crystal	space group	case	theory	result
Mn-Fe compound MnFe4	Fmmm, orthorhombic	(001) surface plane, d_slab = 9.9 Å	HSEsol	net moment 2.91 μB/atom
lanthanum nickel copper oxide La2NiCuO6	R-3, rhombohedral	(11-20) surface plane, d_slab = 5.4 Å	HSE06	ionization energy 6.93 eV